DFT results

compound	system	theory	remark	result
clean α-Al<sub>2</sub>O<sub>3</sub>(0001)	surface Al atom (bonded to 3 O, and to C of the adsorbate; 0.7 Å above the adsorbate-free surface's top heavy atom) beside reacted SiHMe3 (split into C2H7Si (on Al and O) and CH3 (on Al)), areal coverage of 0.73 per square nanometer	r2SCAN ΔSCF on r2SCAN+rVV10 geometries	its lab check passed, but had no case like this; its calibration, in a metal, may not carry over; other products may be lower	core-level Al 2p3/2 binding energy (from the vacuum level of the adsorbate-free surface, calibrated to one measured line) 77.99 eV
RuAl(110) (clean surface)	Al atom (in C4H10AlO; bonded to O and C, and to 2 Ru of the surface) of reacted AlMe2(OiPr) (split into C4H10AlO (on Al and Ru) and CH3 (on Ru)), areal coverage of 1.00 per square nanometer	RPBE ΔSCF on r2SCAN+rVV10 geometries	its lab check passed, but had no case like this; its calibration, in a metal, may not carry over; other products may be lower	core-level Al 2p3/2 binding energy (from the Fermi level, calibrated to one measured line) 72.46 eV